DFT results

When Ba4La2RuSbO12 (C2/m) is calculated with r²SCAN, the largest spin moment within a sphere is 1.62 μB.

When ZrAu6Ga (C2/m) is calculated with r²SCAN, the width of hyperbolic range is 0.00 eV and the mean interband ε2 from 800 to 2500 nm is 47.

When AgCl6KZn2 (C2/c, #15) is calculated with r²SCAN+rVV10, the volume is 26.4 Å³ per atom.

When MnO6V2Zr (P1, #1) is calculated with HSE, the calculated band gap is 2.47 eV.

When CoPt2V2 (C2/m, #12) is calculated with r²SCAN, the net moment is 0.00 μB per atom.

When Al4La2MgPd3 (P-4m2, #115) is calculated with r²SCAN, the plasma frequency is 4.00 eV, the rms Fermi velocity is 4.14 ×10⁵ m/s, the resistivity times mean free path is 13.7 ×10⁻¹⁶ Ω m², the lowest plasma frequency is 2.42 eV, the highest plasma frequency is 4.59 eV and the resistivity times mean free path along best axis is 10.5 ×10⁻¹⁶ Ω m².

When Ba2Pd (I41/amd) is calculated with r²SCAN, the mean Bader charge (Ba) is 0.86 e and the mean Bader charge (Pd) is -1.64 e.

When Cl2PaSe (P21/m, #11) is calculated with r²SCAN+rVV10, the energy above hull is 102 meV/atom, the cohesive energy is 4.99 eV/atom, the density is 5.17 g/cm³ and the formation energy with spin-orbit coupling is -1.943 eV/atom.

When C11H13FO4 (C2, #5) is calculated with r²SCAN+rVV10, the nearest neighbours (H–O) is 0.98 Å, the nearest neighbours (C–H) is 1.08 Å, the nearest neighbours (C–F) is 1.35 Å, the nearest neighbours (C–C) is 1.38 Å and the nearest neighbours (C–O) is 1.41 Å.

We ran r²SCAN+U+rVV10 on CoF12P2 (P-1, #2) and found that its mean Bader charge (Co) is 1.62 e, its mean Bader charge (P) is 3.99 e and its mean Bader charge (F) is -0.80 e.

When Ga2PdPt2Y (P-3m1, #164) is calculated with r²SCAN, the shear modulus is 49.6 GPa, the Young's modulus is 133 GPa, the Poisson ratio is 0.34, the density is 11.5 g/cm³, the hydrostatic bulk modulus is 127 GPa and the universal anisotropy index is 0.87.

When CaCu3Ga2Ta2O12 (Pn-3) is calculated with r²SCAN+U, the largest spin moment within a sphere is 0.70 μB.